Formula	Space group	System	Functional	Result
Zn2Pt4Sc7Zr	Cm	middle pair	r2SCAN meta-GGA	density of states within about 0.4 eV of the Fermi level 0.643 states/eV per atom; interaction energy of the pair (negative for attraction) -0.145 eV
TiSc2As3(110) slab	I4/mmm	10.6 Å film	SevenNet-0 (machine-learned potential)	surface energy 0.5 J/m2